Computed values

| compound | system | functional | remark | initial-state part of the C 1s shift (relative to C bonded to 3 H and C in gaseous MeCHO, after adding the adsorbate-free surface's work function) [eV] |
|---|---|---|---|---|
| Ru(0001)-p(2×2)-O (θ = 1/4, hcp sites) | C atom (bonded to 3 H and C) of intact adsorbed MeCHO, adsorption density 0.99 nm⁻² | r²SCAN ΔSCF on r²SCAN+rVV10 geometries | not checked against measurements | 1.45 |